| Compound | Symmetry | Case | Functional | Remark | Result |
|---|---|---|---|---|---|
| monoclinic Ba3Pb3Ti5GeO18 | Cm | - | r2SCAN | - | shear modulus 52 GPa; Young's modulus 127 GPa |
| rhombohedral As4S3 (tetraarsenic trisulfide) | R3m | start: r²SCAN | GW (G₀W₀@r2SCAN) | - | calculated band gap 3.14 eV |
| monoclinic Tl2PbO2 | Cm | - | rev-vdW-DF2 | - | density 10.02 g/cm³; states at Fermi level 0.016 per eV per atom |
| monoclinic Mg6Pd3Sn | C2/c | - | r2SCAN | - | calculated band gap 0.00 eV |
| chalcopyrite copper thiogallate | - | carriers: both | a thermal average over PBEsol's bands (fitted to HSE06's, with spin-orbit coupling) | - | holes' conductivity mass on HSE06's bands 0.883 mₑ |
| ZnBe2O3 | I-4m2 | temperature: 300 | Boltzmann equation in the hybrid HSE06 | - | mean lattice thermal conductivity at 300 K by the Boltzmann equation in HSE06 47.32 W/(m K); lattice thermal conductivity in its worst direction at 300 K by the Boltzmann equation in HSE06 26.92 W/(m K); ratio of the best direction's lattice thermal conductivity to the worst's at 300 K by the Boltzmann equation in HSE06 2.14; mean width of the phonons, as a share of their frequency, at 300 K by the Boltzmann equation in HSE06 0.61 %; share of the lattice thermal conductivity that is tunnelling between modes at 300 K by the Boltzmann equation in HSE06 0.42 % |
| monoclinic Si3Te5S | P21/c | - | G₀W₀@r2SCAN (with r2SCAN's spin-orbit coupling added) | - | calculated least direct gap by G0W0 with spin-orbit coupling 2.18 eV; calculated excess of the least direct gap over the band gap by G0W0 with spin-orbit coupling 0.00 eV |
| HfS | P63/mmc | - | rev-vdW-DF2 | - | calculated band gap 0.00 eV |
| orthorhombic CuGe2O5 | Pmma | temperature: 300 | r2SCAN+rVV10 | without scattering by spins | lattice thermal conductivity in its best direction at 300 K by the Boltzmann equation in r2SCAN 27.94 W/(m K); mean lattice thermal conductivity with one isotope of each element at 300 K by the Boltzmann equation in r2SCAN 12.13 W/(m K); lattice thermal conductivity along a at 300 K by the Boltzmann equation in r2SCAN 4.79 W/(m K); lattice thermal conductivity along b at 300 K by the Boltzmann equation in r2SCAN 27.94 W/(m K); lattice thermal conductivity along c at 300 K by the Boltzmann equation in r2SCAN 2.99 W/(m K) |
| rhombohedral Cd5Te4S | R3m | - | HSE06 | - | calculated least direct gap 1.13 eV |
| cubic Sr3SnS4 | Pm-3m | - | HSE06 | - | calculated least direct gap 0.91 eV |
| Li2GeSe3 | Cmc21 | - | HSE06 | - | calculated least direct gap 2.89 eV; calculated band gap with spin-orbit coupling 2.48 eV |